Simulation summary

With r²SCAN, we obtain for an O atom (bonded to 3 Ga; 2.98 Å from the defect) at an O vacancy (charge 0; the missing O was bonded to 1 In and 2 Ga; nearest metals Ga at 1.5 Å, Ga at 1.7 Å, In at 2.4 Å, In at 3.2 Å and Ga at 3.6 Å) in amorphous InGaZnO4 (cooled at 3 K/ps) (remark: such values missed their lab check; a learned potential made the glass) a ¹⁷O NMR quadrupolar coupling parameter C_Q of 6.18 MHz and an asymmetry ηQ of the quadrupole coupling tensor of 0.36.